cubic VRuRhZn (F-43m, #216), (110)-oriented surface, slab thickness = 8.4 Å by r²SCAN => calculated bandgap energy 0.00 eV
tetragonal ScAu4 (I4/m, #87) by HISS+SOC => calculated bandgap energy 0.00 eV
tetragonal ScTe (P4/nmm, #129), (110)-oriented surface, slab thickness = 5.6 Å by r²SCAN => calculated bandgap energy 0.00 eV
orthorhombic Y3GeTe2 (Immm, #71), (100)-oriented surface, slab thickness = 6.3 Å by HSE => calculated bandgap energy 0.00 eV
rhombohedral Cs3KHf4Te8 (R3m, #160) by HSE => calculated bandgap energy 0.00 eV
orthorhombic B3AlNAs3 (Amm2, #38) by evGW0@r2SCAN => calculated bandgap energy 0.81 eV
orthorhombic ZrPd2Cu (Pmmn, #59), (100)-oriented surface, slab thickness = 4.6 Å by r2SCAN+SOC => calculated bandgap energy 0.00 eV
tetragonal SrLa4Pt4 (I4/m, #87) by HSE => calculated bandgap energy 0.00 eV
rhombohedral Nb2CSb (R-3m, #166), (11-20)-oriented surface, slab thickness = 6.5 Å by HSE => calculated bandgap energy 0.00 eV
HfVN2 (P4/mmm) by WC => calculated bandgap energy 0.00 eV
RuAg6Ir2 (Immm) by GGA-PBEsol => calculated bandgap energy 0.00 eV
tetragonal Au2In (I4/mcm, #140), (101)-oriented surface, slab thickness = 6.8 Å by HSE12s => calculated bandgap energy 0.00 eV
triclinic V2Ti2O7 (P-1, #2), (010)-oriented surface, slab thickness = 10.0 Å by HSE => calculated bandgap energy 2.19 eV
triclinic Ag5In2Sn2 (P-1, #2), (001)-oriented surface, slab thickness = 11.2 Å by HISS => calculated bandgap energy 0.00 eV
tetragonal Li2HfTiRh2Pb2 (P-4m2, #115) by WC => calculated bandgap energy 1.09 eV
monoclinic B3NPAs (Cm, #8), (010)-oriented surface, slab thickness = 8.9 Å by HSE => calculated bandgap energy 1.95 eV